Computed values

Formula; Symmetry; Case; Theory; Remark; Result
MgCdSTe; P3m1; -0.5% uniaxial strain along [0001]; optPBE-vdW; -; "E_strain 0.150 meV per atom; uniaxial tensile stress (negative in compression) -0.273 GPa"
magnesium carbonate (MgCO₃); P321; -2% [0001] uniaxial strain; MS0; -; "E_strain 2.102 meV per atom; uniaxial tensile stress (negative in compression) -3.213 GPa"
Ag₂CaGeS₄; I222; +1.5% [100] uniaxial strain; MS0; -; "E_strain 1.203 meV per atom; uniaxial tensile stress (negative in compression) 1.048 GPa"
tantalum arsenide (TaAs); I4₁md; +1% [001] uniaxial strain; HISS; -; "E_strain 1.254 meV per atom; uniaxial tensile stress (negative in compression) 2.365 GPa"
rock salt zirconium nitride; Fm3̄m; (111) plane strained biaxially by -1.6%; AM05; doubtful; E_strain 8.095 meV per atom
ordered In₀.₄Al₀.₆N; R3̄m; -1% [112̄0] uniaxial strain; DFT-r2SCAN; -; "E_strain 1.266 meV per atom; uniaxial tensile stress (negative in compression) -3.905 GPa"
MgNOSc; P4/mmm; +1.2% [001] uniaxial strain; SCAN; -; "E_strain 1.369 meV per atom; uniaxial tensile stress (negative in compression) 3.796 GPa"
ordered MgS₀.₂₅Se₀.₇₅; Pm3̄m; -0.8% [110] uniaxial strain; BLYP; -; "E_strain 0.473 meV per atom; uniaxial tensile stress (negative in compression) -0.894 GPa"